Calculated properties

clean α-Al₂O₃(0001) surface, F atom (in F3S; bonded to S; F-S 1.56 Å; one of 2 alike) of reacted SF4 (split into F3S (on O) and F (on Al)), adsorbed at a surface density of 0.73 × 10¹⁴ per cm² by r2SCAN on r2SCAN+rVV10 geometries (remark: other products may be lower) → atoms-in-molecules (AIM) charge on F in the ground state -0.67 e, range of initial-state F 1s core-level shifts among like atoms (max − min) 0.10 eV
bare monoclinic HfO2(001), F atom (in BF2; bonded to B, and to Hf of the surface) of reacted BF3 (split into BF2 (on Hf and O) and F (on Hf)), coverage 0.95 per nm² by r2SCAN on r2SCAN+rVV10 geometries (remark: the surface is metastable, as it has a lower form; other products may be lower) → atoms-in-molecules (AIM) charge on F in the ground state -0.81 e, atoms-in-molecules (AIM) charge on F with the core vacancy present and its charge counted -0.03 e, ΔN_Bader of the adsorbate (core-hole state minus ground state, overestimates charge transfer) 0.21
bare AlN(10-10), F atom (bonded to Al of the surface; the higher in binding energy of 2 such) of reacted MoF6 (split into F4Mo (on Al and N) and 2 × F (on Al)), coverage 1.08 per nm² by r2SCAN on r2SCAN+rVV10 geometries (remark: other products may be lower) → atoms-in-molecules (AIM) charge on F in the ground state -0.86 e, atoms-in-molecules (AIM) charge on F with the core vacancy present and its charge counted -0.01 e, ΔN_Bader of the adsorbate (core-hole state minus ground state, overestimates charge transfer) 0.13
adsorbate-free Pt(111), F atom (bonded to Pt of the surface) of adsorbed atomic F, adsorbed at a surface density of 0.94 × 10¹⁴ per cm² by r2SCAN on r2SCAN+rVV10 geometries → atoms-in-molecules (AIM) charge on F in the ground state -0.55 e, atoms-in-molecules (AIM) charge on F with the core vacancy present and its charge counted 0.01 e, ΔN_Bader of the adsorbate (core-hole state minus ground state, overestimates charge transfer) 0.44
amorphous InGaZnO4 with 6.9 OH per nm², F atom (in F4Mo; bonded to Mo, and to Ga of the surface) of the adsorbed product of the step O-H* + O-MoF5* → (O)2MoF4* + HF (earlier: MoF6 binds at O-H and loses F as HF), coverage 0.86 per nm² by r2SCAN on r2SCAN+rVV10 geometries (remark: one small patch, and a learned potential made the glass; the surface is metastable, as it has a lower form; the product may have lower forms) → atoms-in-molecules (AIM) charge on F in the ground state -0.72 e, atoms-in-molecules (AIM) charge on F with the core vacancy present and its charge counted 0.00 e, ΔN_Bader of the adsorbate (core-hole state minus ground state, overestimates charge transfer) 0.25